Calculated properties

## HgReCl6 [P-31c]
DFT-HSE06 results
computed E$_{g}$: 2.46 eV

## PtSnS$_{2}$ [No. 7]
r2SCAN+rVV10 results
formation energy per atom: -0.39 eV/atom

## NiMo$_{2}$O$_{6}$ [No. 60]
r2SCAN+U results
net magnetization: 0.00 μB per atom

## LaTaN$_{2}$S [No. 99], light: lamp, lifetime: 1, gap: HSE06, bands: semilocal
a photovoltaic cell's simulation (drift-diffusion, with HSE06's gap and AMSET on r2SCAN's bands) results
light-to-electricity conversion efficiency under the lamp: 7.7 %
V$_{oc}$ under lamp light: 0.50 V
short-circuit responsivity under the lamp spectrum: 242 mA/W
fill factor (FF) under the lamp: 63 %

## Fe$_{4}$As$_{2}$O$_{9}$ [No. 150]
r2SCAN+U+rVV10 results
net magnetization: 0.00 μB per atom

## HfMn$_{2}$C$_{2}$ [No. 164], compare: mixture
BEEF-vdW results
formation energy calculated with the BEEF-vdW functional: -0.350 eV/atom
Bayesian error estimate for the energy of formation (BEEF-vdW): 0.134 eV/atom
ensemble spread of the energy of decomposition into competing phases: 39 meV per atom
fraction of the ensemble in which it is lower in energy than the mixture of competing phases: 13 %

## Ni3ZnAs2 [P6/mmm]
DFT-r2SCAN results
formation energy per atom: -0.17 eV/atom

## AuGaSiO$_{5}$ [No. 12]
DFT-r2SCAN results
formation energy per atom: -1.77 eV/atom

## BaBiS$_{2}$F [No. 31]
r2SCAN+rVV10 results
net magnetization: 0.00 μB per atom

## InAlAs2 [Pna21]
G0W0 with spin-orbit coupling results
computed E$_{g}$: 1.75 eV

## Ga$_{2}$TiS$_{5}$ [No. 12]
r2SCAN+rVV10 results
volume per atom: 20.3 Å^3/atom

## MnFeSn$_{4}$ [No. 125]
DFT-r2SCAN results
mass density: 8.08 g/cm3
decomposition energy ΔE$_{d}$ (compound minus competing phases): 83 meV per atom
energy of cohesion: 3.42 eV/atom
N(E$_{F}$): 0.46 per eV per atom